## Σ15 (5-12)[11-2] symmetric tilt grain boundary in CsCl-type RuAl
RPBE results
remark: not checked against measurements
EGB: 1.526 J/m2

## zinc-blende aluminum antimonide, Te incorporated on the Sb sublattice (TeSb), net charge +1 per defect, number density 1 x 10^20/cm^3, scattering by free charge carriers excluded
r²SCAN + T-matrix and Boltzmann transport results
remark: this method missed its lab check on dopants that give free carriers; the defect's scattering is probably a little low
kL (T = 200 K): 83.7 W m-1 K-1
kL (T = 400 K): 38.7 W m-1 K-1
kL (T = 600 K): 23.7 W m-1 K-1

## reaction cyclo[CH2CH2CH2CHCH]* → cyclo[CH2CH2CHCHCH]* + H* on Si-terminated TiSi(210) (axes b < c < a)
r²SCAN+rVV10//rev-vdW-DF2 results
remark: the same calculation in rev-vdW-DF2 missed its lab check
transition-state energy relative to the adsorbed reactant: 0.77 eV
apparent activation energy relative to the gas-phase reactant: -0.12 eV

## magnesium aluminum oxide spinel in Fd-3m, C incorporated on the Mg sublattice (CMg)
DD-RSH-CAM results
nearest-neighbour distance dNN of C (neighbour: O), charge -2: 1.27 Å
carbon displacement from the lattice site in the -2 charge state: 1.71 Å

## twin boundary on (32-52) in WC-type MoP
GGA-PBEsol results
remark: not checked against measurements
work of separation: 3.70 J/m2

## H loss from cyclo[CH2CH2CH2CHCH]* to the surface, giving cyclo[CH2CH2CHCHCH]* + H*, on Ru(10-11)
harmonic transition-state theory on optB88-vdW//rev-vdW-DF2 results
remark: the same calculation in rev-vdW-DF2 missed its lab check on barriers
log10(kf/s⁻¹) at 200 °C: 11.1
log10(kf/s⁻¹) at 300 °C: 11.3
log10(kf/s⁻¹) at 400 °C: 11.5
log10 of the reverse rate constant in s⁻¹ at 300 °C, per site at unit coverages: 7.5
base-10 logarithm of the reactive sticking coefficient at 300 °C: 0.0

## strontium–iridium neutral-atom pair in isolation, lab energies for Sr on stationary Ir, classical scattering off the repulsive wall of the lowest electronic state found
scalar-relativistic r²SCAN results
remark: not checked against measurements
cross-section for nuclear stopping at an energy of 146 eV: 306 eV Å²
cross-section for nuclear stopping at an energy of 437 eV: 614 eV Å²
cross-section for nuclear stopping at an energy of 1456 eV: 1200 eV Å²
cross-section for nuclear stopping at an energy of 4368 eV: 1980 eV Å²

## amorphous mixed oxide of indium, gallium and zinc in the atomic proportions 1:3:2, O atom (bonded to 2 In, 1 Ga and 1 Zn; to 2 In and 1 Ga without the defect; 2.58 Å from the defect) at interstitial H (charge -1; as H on metal; nearest metals Zn at 1.6 Å, Ga at 2.2 Å, Zn at 2.7 Å, Ga at 2.9 Å and In at 3.0 Å)
r²SCAN results
remark: not checked against measurements; a learned potential made the glass; usually not the lowest form at this charge; without the cell's charged background, about 0.2 eV higher per unit of positive charge; with the core hole its sign may differ
O 1s binding energy shift without final-state effects, relative to the O average in the defect-free film: -0.21 eV
initial-state ΔBE(O 1s) vs. the same atom without the defect: 0.15 eV

## non-crystalline In2O3, O atom (bonded to 4 In; 3.69 Å from the defect) at an O vacancy (charge 0; the missing O was bonded to 4 In; nearest metals In at 2.0 Å, In at 2.0 Å, In at 2.4 Å, In at 2.7 Å and In at 4.0 Å)
HSE06 on r²SCAN geometries results
remark: such values missed their lab check; a learned potential made the glass; it may ionize in a larger cell
¹⁷O C_Q: -2.01 MHz

## intermetallic RbIn4 in I4/mmm, crystal structure from r2SCAN
r²SCAN + SOC results
mean Fermi velocity vF: 9.22 ×10⁵ m/s

## reaction Ta(C2H5)I4* + H* → TaI4* + C2H6* on Al-terminated Al3Ta(110)
r²SCAN+rVV10//rev-vdW-DF2 results
remark: this method puts whole depositions too far uphill
ΔrE for separately adsorbed species: -1.65 eV

## methylated amorphous SiO2 (a model of SiOCH), with 2.8 Si-CH3 and 1.4 OH per nm², HCOOH adsorbed, 1.45 nm² cell
transition-state theory on optB88-vdW//r²SCAN+rVV10 results
remark: not checked against measurements; one patch of a glass that a learned potential made; the slab may have a lower form
Arrhenius activation energy Ea,des for desorption of the intact molecule, T = 250 °C: 0.75 eV
log10 of the molecular desorption rate constant in s⁻¹ at 150 °C: 7.7
log10 of the molecular desorption rate constant in s⁻¹ at 250 °C: 9.4
log10 of the molecular desorption rate constant in s⁻¹ at 350 °C: 10.6
log10 of the molecular desorption rate constant in s⁻¹ at 450 °C: 11.4